DFT results

- SrPdMnGe2 (I-4m2): PBEsol lowest optical phonon at the zone centre (negative if imaginary) 79.80 cm⁻¹
- Ta4Pd (Fmmm): PBEsol lowest optical phonon at the zone centre (negative if imaginary) 42.40 cm⁻¹
- TiNbSe (P4/nmm): rVV10 lowest optical phonon at the zone centre (negative if imaginary) 59.38 cm⁻¹
- InCu$_{3}$Au$_{2}$ (P$\bar{6}$2m, no. 189): PBEsol lowest optical phonon at the zone centre (negative if imaginary) 75.77 cm⁻¹